{"compound": "Sc2Al", "space_group": "P63/mmc", "system": "(10-10) surface, 16.8 Å film", "method": "MACE-MPA-0 (machine-learned potential)", "surface energy [J/m²]": 1.4}
{"compound": "ordered RuGe0.5Si0.5(001)", "space_group": "P2_1, no. 4", "system": "9.7 Å thin film", "method": "PBE", "surface energy [J/m²]": 2.1}
{"compound": "Al2CoCu(110)", "space_group": "P4/mmm, no. 123", "system": "8.0 Å thin film", "method": "LDA", "surface energy [J/m²]": 1.9}
{"compound": "Cs2PdI6", "space_group": "I4/mmm", "system": "(100) surface, 17.7 Å film", "method": "LDA", "remark": "doubtful: it includes the strain energy of another functional's geometry", "surface energy [J/m²]": 0.2}
{"compound": "PdPt3", "space_group": "Pm-3m", "system": "(111) surface, 4.6 Å film", "method": "LDA (VWN)", "remark": "doubtful: it includes the strain energy of another functional's geometry", "surface energy [J/m²]": 2.1}
{"compound": "BiMn(10-10)", "space_group": "P6_3/mmc, no. 194", "system": "14.6 Å thin film", "method": "WC", "remark": "doubtful: it includes the strain energy of another functional's geometry", "surface energy [J/m²]": 0.8}
{"compound": "MoTa(100)", "space_group": "Cmmm, no. 65", "system": "8.1 Å thin film", "method": "EAM (force field)", "surface energy [J/m²]": 2.5}
{"compound": "CNNbTi(110)", "space_group": "P4/mmm, no. 123", "system": "6.5 Å thin film", "method": "PBE", "remark": "doubtful: it includes the strain energy of another functional's geometry", "surface energy [J/m²]": 1.4}
{"compound": "WMo", "space_group": "Cmmm", "system": "(010) surface, 8.9 Å film", "method": "PBEsol", "surface energy [J/m²]": 3.3}
{"compound": "GeN4Si2(001)", "space_group": "P2_1/m, no. 11", "system": "13.6 Å thin film", "method": "PBEsol", "surface energy [J/m²]": 2.1}
{"compound": "Bi2MgTiZr2(100)", "space_group": "Immm, no. 71", "system": "6.3 Å thin film", "method": "PET-MAD-S 1.6 (machine-learned potential)", "surface energy [J/m²]": 1.1}
{"compound": "GaIn2P3(100)", "space_group": "I-4m2, no. 119", "system": "10.1 Å thin film", "method": "PBE+D3(BJ)", "remark": "doubtful: it includes the strain energy of another functional's geometry", "surface energy [J/m²]": 0.9}
{"compound": "CaLiN(010)", "space_group": "Pnma, no. 62", "system": "5.4 Å thin film", "method": "PBEsol", "surface energy [J/m²]": 1.1}
{"compound": "θ-NTa(11-20)", "space_group": "P-6m2, no. 187", "system": "5.9 Å thin film", "method": "revPBE", "remark": "doubtful: it includes the strain energy of another functional's geometry", "surface energy [J/m²]": 2.9}
{"compound": "BInP2(11-20)", "space_group": "R3m, no. 160", "system": "3.6 Å thin film", "method": "PBEsol", "surface energy [J/m²]": 0.3}
{"compound": "C54 Si2Ti(100)", "space_group": "Fddd, no. 70", "system": "6.0 Å thin film", "method": "r2SCAN", "remark": "doubtful: it includes the strain energy of another functional's geometry", "surface energy [J/m²]": 2.2}
{"compound": "NiPtSi(100)", "space_group": "I-4m2, no. 119", "system": "3.9 Å thin film", "method": "SevenNet-0 (machine-learned potential)", "surface energy [J/m²]": 1.4}
{"compound": "Al", "space_group": "Fm-3m", "system": "(311) surface, 8.5 Å film", "method": "LDA", "remark": "doubtful: it includes the strain energy of another functional's geometry", "surface energy [J/m²]": 1.3, "measured": "Al (Fm-3m): mean surface energy = 1.1 J/m² (300 K, approximate)"}
{"compound": "CoGePtSi(100)", "space_group": "P2_1, no. 4", "system": "4.8 Å thin film", "method": "r2SCAN", "remark": "doubtful: it includes the strain energy of another functional's geometry", "surface energy [J/m²]": 0.8}
{"compound": "SrZn2Sb2", "space_group": "P-3m1", "system": "(11-20) surface, 4.5 Å film", "method": "AM05", "remark": "doubtful: it includes the strain energy of another functional's geometry", "surface energy [J/m²]": 0.5}
{"compound": "AgAl(11-20)", "space_group": "P-6m2, no. 187", "system": "7.3 Å thin film", "method": "PET-MAD-S 1.6 (machine-learned potential)", "surface energy [J/m²]": 1.0}
{"compound": "quartz (O2Si)", "space_group": "P3_221, no. 154", "system": "(0001) surface plane, 9.1 Å thin film", "method": "PW91", "remark": "doubtful: it includes the strain energy of another functional's geometry", "surface energy [J/m²]": 2.3, "measured": "O2Si (quartz, P3121): mean surface energy = 0.78 J/m² (powder)"}
{"compound": "Al2CuNi(110)", "space_group": "P4/mmm, no. 123", "system": "4.1 Å thin film", "method": "PBE", "surface energy [J/m²]": 1.3}
{"compound": "AlBN2(11-20)", "space_group": "P3m1, no. 156", "system": "4.3 Å thin film", "method": "vdW-DF", "remark": "doubtful: it includes the strain energy of another functional's geometry", "surface energy [J/m²]": 1.6}
{"compound": "SiGeO4", "space_group": "Cmmm", "system": "(100) surface, 6.1 Å film", "method": "rigid-ion Morse (force field)", "surface energy [J/m²]": 1.8}
{"compound": "AgRu(11-20)", "space_group": "P-6m2, no. 187", "system": "4.0 Å thin film", "method": "PBEsol", "surface energy [J/m²]": 1.9}
{"compound": "MgTe3(100)", "space_group": "P-42_1m, no. 113", "system": "7.8 Å thin film", "method": "RPBE", "remark": "doubtful: it includes the strain energy of another functional's geometry", "surface energy [J/m²]": -0.2}
{"compound": "ordered Sc0.5Al0.5N(110)", "space_group": "P4/mmm, no. 123", "system": "6.5 Å thin film", "method": "PBE", "surface energy [J/m²]": 1.0}
{"compound": "FeMnNi(11-20)", "space_group": "P3m1, no. 156", "system": "6.1 Å thin film", "method": "PBEsol", "remark": "doubtful", "surface energy [J/m²]": 3.3}
{"compound": "ordered Ge0.5Sn0.5O2(001)", "space_group": "P2_1/c, no. 14", "system": "7.7 Å thin film", "method": "rigid-ion Morse (force field)", "surface energy [J/m²]": 1.9}
{"compound": "InAlPSb", "space_group": "R3m", "system": "(11-20) surface, 4.3 Å film", "method": "r2SCAN+D3(BJ)", "remark": "doubtful: it includes the strain energy of another functional's geometry", "surface energy [J/m²]": 0.6}
{"compound": "NbPS4(100)", "space_group": "I-4, no. 82", "system": "8.4 Å thin film", "method": "r2SCAN", "remark": "doubtful: the cells may differ in a second way, such as a distortion that only some of them made, so their differences needn't come from the stated change", "surface energy [J/m²]": 0.2}